DFT results

The reaction W-O + HCl → W-Cl + H-O of one molecule with one W-O bond in amorphous WO3 (at one 1.7 Å bond picked for a low transition state, with the attacked W bonded to 5 O, and the leaving O to 1 W) was studied in r²SCAN+rVV10 (remark: this method missed its lab check on reaction energies; a learned potential made the glass; other bonds change too; its cells are open ones, with large voids; the search is unsure in glasses with a metal; the attacked bond doesn't fully break), where its reaction energy (from the free gas and the empty glass, negative if favourable) equals -1.09 eV.
Within optB88-vdW//rev-vdW-DF2, the reaction CH3OH* → CH3* + OH* on Ru(0001) precovered with 1.3 dmpd per nm² (1.59 nm² cell, dmpd: 2,4-dimethylpentadienyl) (remark: the same calculation in rev-vdW-DF2 missed its lab check on clean surfaces' barriers; a structure isn't fully relaxed; the clean surface's cell may differ in width) is found to have an energy of the transition state less that on the clean surface, both relative to the gas of -0.09 eV.
An O atom (bonded to 2 In and 2 Zn; 3.05 Å from the defect) at interstitial H (charge +1; as a hydroxyl; nearest metals In at 2.4 Å, Zn at 2.5 Å, Zn at 2.6 Å, In at 2.6 Å and In at 2.6 Å) in amorphous indium gallium zinc oxide with an atomic ratio of In:Ga:Zn = 3:1:1 was studied in DFT-r2SCAN (remark: not checked against measurements; a learned potential made the glass; without the cell's charged background, about 0.2 eV higher per unit of positive charge; with the core hole its sign may differ), where its initial-state O 1s binding-energy shift (relative to its element's mean in the defect-free film) equals 0.47 eV and its initial-state O 1s binding-energy shift (relative to the same atom without the defect) equals 0.02 eV.
Within DFT-HSE06, Al substituting for Si neighboring B substituting for C (Al_Si–B_C) in 3C-SiC (in its lowest form at each charge) (remark: not checked against measurements) is found to have a relaxation volume (charge -1, Fermi level at the valence band top) of 8.5 Å³, a relaxation volume (charge -1, Fermi level at the conduction band bottom) of 8.9 Å³, a slope of the formation energy with tensile biaxial strain in the (001) plane (charge -1, Fermi level at the valence band top) of -163 meV/%, a slope of the formation energy with tensile strain under uniaxial stress along [110] (charge -1, Fermi level at the valence band top, minimum over orientations) of -114 meV/% and a slope of the formation energy with tensile strain under uniaxial stress along [110] (charge -1, Fermi level at the valence band top, maximum over orientations) of -58 meV/%.
Within TASK on r²SCAN geometries, anatase TiO2 (I41/amd) containing 9.1×10²⁰ cm⁻³ substitutional Ta on Ti sites (3.12% site fraction) (periodic array of neutral dopants, at the undoped r2SCAN lattice, no spin-orbit coupling) (remark: not checked against measurements) is found to have a band velocity relative to the undoped band's (corrected for the array's band folding, at the Fermi surface) of 1, a spectral weight kept by the unfolded band (at the Fermi surface) of 99 %, a share of the band on Ta (at the Fermi surface) of 0.9 % and a share of the band on the replaced atom before doping (at the Fermi surface) of 3.0 %.
Within HSE06 ΔSCF on r²SCAN+rVV10 geometries, an N atom (in C8H24N4Ta; bonded to 2 C and Ta; N-C 1.44 to 1.46 Å, N-Ta 2.00 Å; one of 3 alike) of reacted Ta(NMe2)5 (split into C8H24N4Ta (on Ge) and C2H6N (on Ge)) on bare Ge(100), with buckled dimers (p(2×2)) (coverage 0.78 per nm²) (remark: not checked against measurements; other products may be lower) is found to have a core-level N 1s binding-energy shift (relative to N bonded to 2 C and Ta in gaseous Ta(NMe2)5, a mean over 5 such atoms) of 0.09 eV.
P on Si's site in Si2N2O (Cmc21) (charge -1, C1 symmetry, atom: the defect's P, with 1 O and 2 N as neighbours) was studied in DFT-r2SCAN, where its on-site force constant (stiffest axis, with all other atoms held) equals 40.3 eV/Å², its on-site force constant (middle axis, with all other atoms held) equals 20.8 eV/Å² and its on-site force constant (softest axis, with all other atoms held) equals 19.4 eV/Å².
F-doped InGaZnO4 (R3m, 1% of O sites, 4.9×10²⁰ cm⁻³) (crystal with Ga and Zn in separate layers, periodic array of neutral dopants, site beside 1 Ga and 3 Zn, at the undoped r2SCAN lattice, site symmetry 3m, no spin-orbit coupling) was studied in LAK on r²SCAN geometries (remark: not checked against measurements; another form is close in energy, and other methods may prefer it), where its Fermi level above the conduction band edge equals 0.757 eV.
A C atom (bonded to O and W, and to N of the surface; C-O 1.29 Å, C-W 2.20 Å, C-surface N 1.44 Å) of intact adsorbed W(CO)6 on clean (10-10) surface of AlN (coverage 1.08 per nm²) was studied in r²SCAN on r²SCAN+rVV10 geometries (remark: at best metastable, as a reacted form is lower; a bond of the surface opens), where its Bader charge of C (ground state) equals 0.92 e.
the aqueous cleavage of the Si-N bond of Si(CH3)3-NHSiH3 (a cluster model of SiCN) by HO2⁻ (keeping its O-O bond) (3 further explicit waters, etchant at 1 mol/L, direct path with no adduct) was studied in r²SCAN-D4/SMD//B3LYP-D4 (remark: this method missed its lab check; ωB97M-V's Si-N barriers are far below those from measured etch rates), where its Gibbs energy barrier at 25 °C (largest rise from the reactants or any minimum reached first) equals 74.1 kJ/mol and its log10 of the Eyring rate per bond in s⁻¹ (25 °C, 1 mol/L of etchant) equals -0.2.
Cr adatom defect on a suspended 1T-HfS2 monolayer was studied in rev-vdW-DF2 (remark: not checked against measurements), where its binding energy of the free neutral atom to the sheet (positive if bound) equals 2.67 eV.
Ge–Si oxidation by HO2⁻(aq) in SiGe modeled as the GeH2(SiH3)-SiH3 cluster (4 further explicit waters, etchant at 1 mol/L, an alternative to the lowest path found, multistep oxidation) was studied in LC-ωPBE-D3(BJ)/SMD//B3LYP-D4 (remark: this method missed its lab check; ωB97M-V's barriers for Ge and SiGe are far above those from measured etch rates), where its Gibbs energy barrier at 25 °C (largest rise from the reactants or any minimum reached first) equals 78.4 kJ/mol.
Within r²SCAN+rVV10, CoCp2 adsorbed on fluorinated β-Ga2O3(010), with 2.9 terminal F and 8.7 bridging F per nm² (coverage 0.73 per nm², intact) (remark: not checked against measurements; the surface is metastable, as it has a lower form; a bond of the surface opens) is found to have an adsorption energy (negative if bound) of -1.99 eV.
One Ar atom in amorphous Sc2O3 (at one cell's lowest site, centred 2.06 Å from the nearest atom of the undisturbed glass, closest contact Ar to O 2.53 Å, at rest) was studied in r²SCAN+rVV10 (remark: a learned potential made the glass; bonds of the glass change), where its harmonic wavenumber of the guest with the glass held still (highest mode) equals 290 cm-1, its harmonic wavenumber of the guest with the glass held still (2nd highest mode) equals 160 cm-1 and its harmonic wavenumber of the guest with the glass held still (3rd highest mode) equals 110 cm-1.
Within DFT-r2SCAN, an O atom (bonded to 2 In, 1 Ga and 1 Zn at 1.86 to 2.45 Å) in amorphous indium gallium zinc oxide with an atomic ratio of In:Ga:Zn = 2:3:1 (defect-free, quenched sample 8) (remark: such values missed their lab check; a learned potential made the glass) is found to have a quadrupole coupling C_Q of ¹⁷O of -1.19 MHz and a field-gradient asymmetry η of 0.86.
Nb in solid solution in Ni2Al3 (P-3m1, no. 164) (rich limits set by the pure elements or spontaneous vacancies, ignoring other compounds) was studied in PBEsol on r²SCAN geometries (remark: the same calculation in r2SCAN missed its lab check; may not be converged with the cell's size; this route is in doubt), where its equilibrium activation energy of diffusion by Ni vacancies, from its most stable site (Ni-rich) equals 6.07 eV and its equilibrium activation energy of diffusion by Ni vacancies, from its most stable site (Al-rich) equals 1.93 eV.
Ruddlesden-Popper Sr4Ti3O10 with 2 K for Sr and 2 Ta for Ti in 2 formula units (lowest arrangement found, stress-free, space group C2, the ideal Ruddlesden-Popper cell's axes a ≤ b) was studied in PBEsol on r²SCAN+rVV10 geometries (remark: not checked against measurements; the Ruddlesden-Popper cell can't hold tilts that may lower it), where its mean Born effective charge of K along a equals 1.11 e, its mean Born effective charge of K along b equals 1.11 e, its mean Born effective charge of K along c equals 1.51 e, its mean Born effective charge of Sr along a equals 2.50 e, its mean Born effective charge of Sr along b equals 2.50 e and its mean Born effective charge of Sr along c equals 2.55 e.
An oxygen divacancy (V_O–V_O) in ZrSiO4 (I41/amd, no. 141) (charge -3, spin 1/2, about C1 symmetry, nucleus: Si with 3 O at 1.70 to 1.73 Å, 2.75 Å from the atom with the most spin) was studied in DFT-HSE06 (remark: the isotropic part lacks core polarization), where its principal ²⁹Si hyperfine value (smallest in size) equals 48.0 MHz, its principal ²⁹Si hyperfine value (middle in size) equals 64.5 MHz and its principal ²⁹Si hyperfine value (largest in size) equals 70.5 MHz.
Within r²SCAN+rVV10, N-covered Rh(111) at a coverage of 12.1 N atoms/nm², starting from the clean surface (0.75 nm² cell) (remark: a rebuilt layer, which a real surface needn't reach; r2SCAN+rVV10's magnetism here may be an artefact) is found to have a number of broken back bonds in the cell of 15.
wurtzite CdS (P63mc) with In on 6.25% of the Cd sites (1.2×10²¹ cm⁻³) (periodic array of neutral dopants, at the undoped r2SCAN+rVV10 lattice, no spin-orbit coupling) was studied in HSE06 on r²SCAN geometries (remark: this method missed its lab check; the mass is rough, as the band is strongly mixed), where its optical effective mass of the electrons equals 0.498 m_e and its unscreened plasma energy equals 1.86 eV.
Within DFT-r2SCAN, the 11 O atoms (those within 4 Å of the defect) at interstitial H (charge -1; as H on metal; nearest metals Ga at 1.7 Å, Zn at 1.8 Å, Zn at 2.3 Å, Ga at 2.4 Å and Ga at 3.5 Å) in amorphous indium gallium zinc oxide with an atomic ratio of In:Ga:Zn = 1:1:2 (remark: not checked against measurements; a learned potential made the glass; usually not the lowest form at this charge; without the cell's charged background, about 0.2 eV higher per unit of positive charge) is found to have a mean initial-state O 1s binding-energy shift (relative to the same atoms without the defect) of -0.19 eV.
A Ga atom (bonded to 5 O; to 4 O without the defect; 3.62 Å from the defect) at an O vacancy (charge +2; the missing O was bonded to 2 Ga and 1 Zn; nearest metals Ga at 1.9 Å, Ga at 2.0 Å, Zn at 2.0 Å, Zn at 3.2 Å and Ga at 3.3 Å) in amorphous Ga-Zn mixed oxide with a molar Ga-to-Zn ratio of 2:1 was studied in DFT-r2SCAN (remark: not checked against measurements; a learned potential made the glass; includes a lasting rearrangement of the glass; without the cell's charged background, about 0.2 eV higher per unit of positive charge; with the core hole its sign may differ), where its initial-state Ga 1s binding-energy shift (relative to its element's mean in the defect-free film) equals -0.08 eV and its initial-state Ga 1s binding-energy shift (relative to the same atom without the defect) equals 0.09 eV.
Within r²SCAN on HSE06 geometries, P on Si's site next to P on Si's site in HfSiO4 (I41/amd) (charge -1, spin 1/2, about C1 symmetry, nucleus: O with 1 P at 1.72 Å and 2 Hf at 2.11 to 2.12 Å, 1.72 Å from the atom with the most spin, the lower in isotropic coupling's size of 2 such) (remark: this charge is never the stable one; in a test radical the isotropic part was over 25% off the all-electron value) is found to have an isotropic ¹⁷O hyperfine coupling a of -48.7 MHz and an axial ¹⁷O hyperfine coupling b (A∥ = a + 2b) of -13.9 MHz.
The reaction Cl* + H* → HCl(g) (recombinative desorption) at two bonded surface atoms (Ga-Cl and P-H) on (110)-oriented GaP surface, otherwise free of adsorbates (1.25 nm² cell) was studied in HSE06-D3(BJ)//r²SCAN+rVV10 (remark: its k-points omit Γ, so the gap may be too wide), where its theoretical gap of the thin slab with its surface states (before the step) equals 2.39 eV, its highest occupied level of the slab (before the step, relative to vacuum) equals -6.27 eV, its lowest unoccupied level of the slab (before the step, relative to vacuum) equals -3.87 eV, its theoretical gap of the thin slab with its surface states (at the transition state) equals 2.41 eV, its theoretical gap of the thin slab with its surface states (after the step, with any gaseous product gone) equals 2.34 eV and its highest occupied level of the slab (after the step, with any gaseous product gone, relative to vacuum) equals -6.03 eV.
the gas-phase abstraction Si(CH3)3(N(CH3)2) + CF3 → Si(CH2)(CH3)2(N(CH3)2) + CHF3 was studied in PBE0-D3(BJ)//ωB97X-D3(BJ), where its reaction enthalpy at 298 K equals -15.1 kJ/mol.
Within r²SCAN+rVV10//rev-vdW-DF2, SiH3Cl(ads) → SiH2Cl(ads) + H(ads) on C54 TiSi2(111) (Si termination, N(CH3)2 precoverage 3.7 nm⁻²) (1.36 nm² cell) (remark: the same calculation in rev-vdW-DF2 missed its lab check on clean surfaces' barriers; an adsorbed state may be short-lived; it may split as it lands; no saddle, as the path falls straight to the products) is found to have an energy of the proposed path's top above the adsorbed reactant of 0.07 eV.
Within harmonic transition-state theory on rev-vdW-DF2, the reaction CH3CH2CCHCHCHCH* → CH3CH2CCHCCHCH* + H* on Co/Si-terminated CoSi2(110) (remark: this method missed its lab check on barriers) is found to have a log10 of the forward rate constant in s⁻¹ (200 °C) of 9.8, a log10 of the forward rate constant in s⁻¹ (300 °C) of 10.5, a log10 of the forward rate constant in s⁻¹ (400 °C) of 11.0 and a log10 of the backward rate constant in s⁻¹ (300 °C, per site at unit coverages) of 2.8.
the hydrogenation of hfac* by CH3OH* to hfacH* and CH3O* on Ir(211) (Hhfac: hexafluoroacetylacetone (enol), hfac: hexafluoroacetylacetonate) was studied in r²SCAN+rVV10//rev-vdW-DF2 (remark: not checked against measurements), where its reaction energy (each species adsorbed separately) equals -0.46 eV.
Within HISS, a regular Si-O bond near the interface of SiO2 on Si0.75Ge0.25(001) strained to Si (0.8 Å into the amorphous SiO2 from interface 1, total charge 0, reaction: among the atoms of Si-O + HCl, a step that breaks Cl-H and forms Si-Cl and O-H) (remark: one path at one site in one model; a more direct path may be much lower; not checked against measurements) is found to have a forward barrier of 1.40 eV and a reverse barrier of 0.10 eV.
Cleavage through a sheet of Al on Si sites in the (001) plane of MoSi2 (I4/mmm) (C11b structure, 2.44 Al per nm² or 1 per 4 primitive cells of the plane, neutral cell, cut between atomic planes 1.33 Å apart, with Si outermost on both sides, with Al in the crystal before cleaving) was studied in DFT-r2SCAN, where its Bader charge of Al equals 1.88 e, its shortest Al-Si distance equals 2.593 Å and its expansion normal to the sheet equals 0.05 Å.
Within PBEsol on r²SCAN+rVV10 geometries, Al(Hf) substitutional point defect at the 180° domain wall with (010) wall plane in FE orthorhombic Pca2_1 HfO2 (with the tetragonal pattern kept and the polar layers in register, at -2% biaxial strain across the polar axis, charge -1, defect at (0, 0, 0) of the non-polar parent's cell, one defect per 52 Å² of wall) (remark: not checked against measurements; the wall slides freely from some places; the wall is held partway through a step, so it depends on the defects' spacing; uncorrected for its images' field, which can attract the wall) is found to have a binding energy to the wall (positive if they attract) of 0.239 eV.
Within DD-PBE0 on HSE06 geometries, B substituting for Ga neighboring F substituting for N (B_Ga–F_N) in GaN (charge +1, spin 1/2, about C1 symmetry, nucleus: Ga with 3 N at 1.91 to 1.92 Å and 1 F at 1.97 Å, 3.33 Å from the atom with the most spin) (remark: this charge is never the stable one) is found to have a quadrupole coupling eQVzz/h of ⁶⁹Ga of 59.6 MHz and a net spin on the atom (in its Voronoi cell) of 0.046 electrons.